DFT (r2SCAN) gives GaSb (F-43m) with Se on 3.12% of the Sb sites (5.5×10²⁰ cm⁻³) (periodic array of neutral dopants, at the undoped r2SCAN+rVV10 lattice, no spin-orbit coupling) (remark: not checked against measurements) a spectral weight kept by the unfolded band (at the Fermi surface) of 58 %, a share of the band on Se (at the Fermi surface) of 5.8 % and a share of the band on the replaced atom before doping (at the Fermi surface) of 1.6 %.

HSE06 on r²SCAN geometries predicts that GaAs:Sn (F-43m, N_Sn = 6.9×10²⁰ cm⁻³, 3.12% of As sites) (non-SOC calculation, ordered array of neutral impurities, host at its undoped r2SCAN lattice constants) (remark: not checked against measurements) has a spectral weight kept by the unfolded band (at the Fermi surface) of 66 %, a share of the band on Sn (at the Fermi surface) of 15 % and a share of the band on the replaced atom before doping (at the Fermi surface) of 2.3 %.

LAK on r²SCAN geometries predicts that Ca-substituted GaAs (F-43m, Ga-site dopant fraction 6.25%, dopant concentration 1.4×10²¹ cm⁻³) (non-SOC calculation, ordered array of neutral impurities, host at its undoped r2SCAN lattice constants) (remark: not checked against measurements) has a spectral weight kept by the unfolded band (at the Fermi surface) of 60 %, a share of the band on Ca (at the Fermi surface) of 5.5 % and a share of the band on the replaced atom before doping (at the Fermi surface) of 1.8 %.

TASK on r²SCAN geometries gives the P-4m2 phase of Si3Ge with thallium substituted for 2.08% of its silicon atoms (7.5×10²⁰ dopants per cm³) (ordered alloy host, neutral periodic dopants, site surrounded by 2 Si and 2 Ge, undoped r2SCAN lattice kept, Wyckoff site symmetry mm2, no SOC) (remark: not checked against measurements; another form is close in energy, and other methods may prefer it) a spectral weight kept by the unfolded band (at the Fermi surface) of 66 %, a share of the band on Tl (at the Fermi surface) of 9.8 % and a share of the band on the replaced atom before doping (at the Fermi surface) of 1.4 %.

TASK on r²SCAN geometries predicts that MgZnO2(Pmc21):Ce_Zn 6.25%, 1.3×10²¹ cm⁻³ (ordered-alloy model without spin-orbit coupling, periodic arrangement of neutral dopant atoms, undoped bulk r2SCAN cell dimensions) (remark: not checked against measurements) has a spectral weight kept by the unfolded band (at the Fermi surface) of 73 %, a share of the band on Ce (at the Fermi surface) of 25 % and a share of the band on the replaced atom before doping (at the Fermi surface) of 2.1 %.